{"compound": "MgSn3O4 (magnesium tin oxide)", "space_group": "P4mm", "method": "MACE-MPA-0 (machine-learned potential)", "remark": "doubtful: it includes the strain energy of another functional's geometry", "formation energy [eV per atom]": -1.7}
{"compound": "Zr4CP4", "space_group": "I4/mmm", "method": "DFT (PBEsol)", "frequency of the lowest Γ-point optical mode (negative values denote imaginary frequencies) [cm^-1]": 28.94}
{"compound": "ordered In0.75Al0.25P0.875As0.125", "space_group": "P3m1", "method": "r²SCAN+rVV10", "remark": "doubtful: it includes the strain energy of another functional's geometry", "formation energy [eV per atom]": -0.4}
{"compound": "Cs2AuBiBr6 (cesium gold bismuth bromide)", "space_group": "P4/mmm", "method": "MACE-MPA-0 (machine-learned potential)", "formation energy [eV per atom]": -1.2}